Task: estimate the DFT-PBEsol result for an uncharged 180° domain wall in an NbOI2-type monolayer of NbOBr2 (started between two pairs of chains, two walls per 2 cells) (remark: not checked against measurements; the wall may be at a saddle, and functionals differ widely).
Answer: wall energy (negative if stripes are preferred) 0.18 meV/Å and peak polar displacement between the walls as a share of the uniform layer's 0.98

Task: estimate the r²SCAN+rVV10 result for an uncharged 180° domain wall in an NbOI2-type monolayer of NbOI2 (started between two pairs of chains, two walls per 4 cells) (remark: not checked against measurements; the wall may be at a saddle, and functionals differ widely).
Answer: wall energy (negative if stripes are preferred) 0.05 meV/Å, wall width (from the steepest gradient between rows) 4.4 Å and peak polar displacement between the walls as a share of the uniform layer's 1

Task: estimate the DFT-PBEsol result for an uncharged 180° domain wall in an NbOI2-type monolayer of NbOCl2 (at +2% strain along the metal-oxygen chain axis with the other axis held, started between two pairs of chains, two walls per 2 cells) (remark: not checked against measurements; the wall may be at a saddle, and functionals differ widely).
Answer: wall energy (negative if stripes are preferred) 0.67 meV/Å and peak polar displacement between the walls as a share of the uniform layer's 1

Q: What does r²SCAN+rVV10 give for an uncharged 180° domain wall in an SnS-type monolayer of SnSe (at +2% strain along the armchair axis with the other axis held, started on a row with an upper metal, two walls per 10 cells) (remark: not checked against measurements; the wall may be at a saddle, and functionals differ widely)?
A: The wall energy (negative if stripes are preferred) is 61.11 meV/Å, the wall width (from the steepest gradient between rows) is 6.7 Å and the peak polar displacement between the walls as a share of the uniform layer's is 0.99.

Task: estimate the r²SCAN+rVV10 result for an uncharged 180° domain wall in an SnS-type monolayer of GeS (started between two rows, two walls per 6 cells) (remark: not checked against measurements; the wall may be at a saddle, and functionals differ widely).
Answer: wall energy (negative if stripes are preferred) 176.70 meV/Å and peak polar displacement between the walls as a share of the uniform layer's 1.04

Q: What does DFT-PBEsol give for an uncharged 180° domain wall in a CuInP2S6-type monolayer of CuInP2S6 (at -2% biaxial strain, started between two rows of mobile ions, two walls per 2 cells) (remark: not checked against measurements; the wall may be at a saddle, and functionals differ widely)?
A: The wall energy (negative if stripes are preferred) is -0.89 meV/Å and the peak polar displacement between the walls as a share of the uniform layer's is 1.

Q: What does DFT (LDA) give for an uncharged 180° domain wall in an SnS-type monolayer of SnS (at +2% strain along the armchair axis with the other axis held, started between two rows, two walls per 10 cells) (remark: not checked against measurements; the walls overlap; the wall may be at a saddle, and functionals differ widely)?
A: The wall energy (negative if stripes are preferred) is 8.76 meV/Å and the peak polar displacement between the walls as a share of the uniform layer's is 0.67.